## initially bare monoclinic HfO2(-111), after adding 10.7 HF per nm², one impact of a neutral 25 eV Ar atom, θ = 0°, aim point 0.1 Å from the topmost Hf atom, impact parameters 1.08 Å to F at 1.5 Å above the top and 1.79 Å to F at 0.9 Å above the top, T = 0 K, at peak force on the projectile
r2SCAN molecular dynamics results
remark: one trajectory, not a mean
force on the incident particle: 35.0 eV/Å
projectile–nearest Hf distance: 1.79 Å
depth of the incident particle beneath the highest host atom (negative when above): -1.71 Å